First-principles data

r2SCAN+SOC gives La4Ru4AlGa (C2) a theoretical energy band gap of 0.0 eV.